DFT results

tetragonal Co4Ni (I4/m, tetragonal) | MS0 | calculated band gap 0.00 eV
(11-20) rhombohedral ordered Cd0.6Zn0.4S0.4Te0.6 surface (R3m, rhombohedral), 6.4 Å slab | HSE12s | calculated band gap 2.50 eV
Zr2InN (R-3m), (11-20) surface, 6.5 Å film | PBEsol | calculated band gap 0.00 eV
(100) tetragonal RbK2PtO4 surface (I-4m2, tetragonal), 12.7 Å slab | HSE06 | calculated band gap 0.00 eV
(110) cubic NH4At surface (P-43m, cubic), 15.4 Å slab | HISS | calculated band gap 3.54 eV
HfTi2Se, thin film exposing the (110) face, ≈10-Å-thick layer, indices in the ordered crystal's lattice basis | PBEsol | calculated band gap 0.00 eV
trigonal Sc3Pd2Cu (P-3m1, trigonal) | HSE06 | calculated band gap 0.00 eV
tetragonal Ni4Al (I4/m, tetragonal) | HSE06 | calculated band gap 0.00 eV
Y5CuIn4 (P4/mmm) | vdW-DF2 | calculated band gap 0.00 eV
Ti2TaMo6 (C2/m) | r2SCAN+SOC | calculated band gap 0.00 eV
(100) orthorhombic HfPtZn surface (Cmcm, orthorhombic), 4.3 Å slab | SG4 | calculated band gap 0.00 eV
triclinic ordered Mg0.4Zn0.6S0.2Se0.8 (P1, triclinic) | HSE06 | calculated band gap 3.08 eV
(0001) trigonal Co2Ga2Sn surface (P-3m1, trigonal), 4.9 Å slab | mBEEF | calculated band gap 0.00 eV
hexagonal HfRh3Ge2 (P63/mmc, hexagonal) | HSE06 | calculated band gap 0.00 eV
(11-20) rhombohedral ordered In0.2Ga0.8P0.2As0.8 surface (R3m, rhombohedral), 8.1 Å slab | r2SCAN | calculated band gap 1.38 eV
orthorhombic NaCuZrTe3 (Pnma, orthorhombic) | HSE06 | calculated band gap 0.72 eV
monoclinic ordered Mg0.25Hg0.25Zn0.5Se (Cm, monoclinic) | HSE06 | calculated band gap 1.70 eV
MoCu5 (P4/mmm), (110) surface, 7.2 Å film | HSE06 | calculated band gap 0.00 eV
Ca3RhIn3Ge2, thin film exposing the (10-10) face, around 13 Å in thickness, indices relative to the ordered structure's axes, outermost Ca exchanged for Sr | r2SCAN | calculated band gap 0.00 eV
(010) orthorhombic CaAu2Zn5 surface (Immm, orthorhombic), 11.1 Å slab | HISS | calculated band gap 0.00 eV
tetragonal Na2CdSnS4 (I-4, tetragonal) | sX-LDA | calculated band gap 2.51 eV
(010) monoclinic MgPb3S3Se surface (Cm, monoclinic), 6.1 Å slab | HISS | calculated band gap 1.29 eV
(001) tetragonal Fe2Al surface (I41/amd, tetragonal), 11.2 Å slab | HSE06 | calculated band gap 0.00 eV
InGa2Te3 (Cm) | HSEsol+SOC | calculated band gap 1.30 eV
tetragonal Cu2ZrF8 (I422, tetragonal) | HISS | calculated band gap 6.43 eV
(010) monoclinic Y5HfP6 surface (C2/m, monoclinic), 11.7 Å slab | HSE06 | calculated band gap 0.00 eV
orthorhombic W2TiHf2N5 (Imm2, orthorhombic) | v2-sregTM | calculated band gap 0.00 eV
orthorhombic thallium oxychloride (Pmmn, orthorhombic), freestanding sheet, 2 monolayers | HSEsol | calculated band gap 2.07 eV
rhombohedral Rh2NiAl4 (R-3m, rhombohedral) | HISS | calculated band gap 0.00 eV
trigonal Zr3O (P-31c, trigonal) | WC | calculated band gap 0.00 eV
TaNiP (Pnma), (010) surface, 7.1 Å film | r2SCAN | calculated band gap 0.00 eV
ScNiC2, (100) film, about 8 Å thick | rMS-RPBEl | calculated band gap 0.00 eV